DFT results

Within r2SCAN meta-GGA, BaSb2Al2O7 (space group R32) is found to have a mean atomic volume of 17.2 Å3/atom.
Within PET-OMat-S (machine-learned potential), NiBi2 (space group C2/m) (+2.4% uniaxial strain along [001]) is found to have a mean atomic volume of 24.4 Å3/atom.